Computed values

## thermal ALD of CuAl2 on Al/Cu-terminated θ-CuAl2(101) from [Cu(Me-amd)]2, then Al(CH3)3, doses: 10 Pa for 2 s then 100 Pa for 10 s, with 5 s purges, Me-amd: N,N'-dimethylacetamidinate
a mean-field microkinetic model on rev-vdW-DF2 (worse than guessing on published processes) results
remark: this model missed its lab check; growth from the precursor alone may be false; the precursor already loosens a ligand as it lands; the model has no sink for the precursor's carbon, so any that stays limits growth; saturation is unsure, as dense layers rebuild the surface; growth, off the film's composition, with solid C favoured; the amount may depend on the film's assumed reach; the co-reactant alone keeps depositing its own metal; not yet steady
net growth per cycle (GPC) of Al at 300 °C: 0.68 atoms/nm²
net growth per cycle (GPC) of Cu at 300 °C: 1.6 atoms/nm²

## clean GaAs(001)-c(4×4)β, neutral O atom on As's site, 1.28 nm² cell
HSE06-D3(BJ)//r2SCAN+rVV10 results
remark: r2SCAN+rVV10 missed its lab check; includes a rearrangement of the surface; the dopant has lost some of that site's bonds
segregation energy from the eighth atomic layer to the top atomic layer (negative if favourable): -0.01 eV
segregation energy from the eighth atomic layer to the second atomic layer (a fourfold site next to two anions) (negative if favourable): -0.79 eV
segregation energy from the eighth atomic layer to the second atomic layer (a threefold site next to one anion) (negative if favourable): -1.32 eV
segregation energy from the eighth atomic layer to the sixth atomic layer (negative if favourable): -0.08 eV

## zinc-blende InP (F-43m), Rh on In's site
HSE06 results
remark: unreliable, as a larger cell changes the relaxation energy greatly
lattice reorganization energy λ (e⁻ capture, initial q = +1): 0.27 eV

## α-In₂Se₃-type monolayer of Al₂Se₂Te (Se-Al-Te-Al-Se from the bottom), lowest-lying structure retained from a 1×1-cell search, lattice of the polar form, space group C2
r2SCAN+rVV10 results
remark: not checked against measurements; only roughly relaxed, and may have returned to the polar or another known form
absolute value of the vacuum-level step across it: 0.01 V
vertical distance between the topmost and bottommost atoms: 6.26 angstrom